First-principles data

crystal & space group & theory & remark & E_f [eV atom⁻¹] & expt. \\
\hline
Cu₃AlIn₂O₆ & #12 & DFT-PBE & doubtful: it includes the strain energy of another functional's geometry & -1.41 & - \\
Sn4S5Se3 & Pm & DFT (LDA) & doubtful: it includes the strain energy of another functional's geometry & -0.45 & - \\
chalcopyrite copper indium diselenide & #122 & DFT-r2SCAN & - & -0.56 & formation enthalpy -200 kJ/mol \\
ThSc₃As₄ & #221 & DFT-r2SCAN & - & -1.54 & - \\